First-principles data

| Compound | Space group | observed | Theory | Result |
|---|---|---|---|---|
| Ga3Ag2Cl13 | Cm | - | r²SCAN+rVV10 | maximum local magnetic moment 0.38 μB; magnetization 0.00 T; ferromagnetic stabilization energy relative to the lowest competing magnetic order -1.5 meV per magnetic atom |
| MnO2 | Pa-3 | - | r²SCAN+U | shear modulus G 161 GPa; Young modulus 400 GPa |
| BeSO4 | P3121 | BeSO4 (tetragonal, I-4): density 2.5 g/cm³ (298 K) | r²SCAN | mass per unit volume 2.74 g/cm3; E_compound − E_competing phases 11 meV per atom; cohesive energy E_c 4.99 eV/atom |
| CrZn3HgCl8 | C2 | - | r²SCAN+U | maximum local magnetic moment 3.30 μB; magnetization 0.00 T; ferromagnetic stabilization energy relative to the lowest competing magnetic order -102 meV per magnetic atom |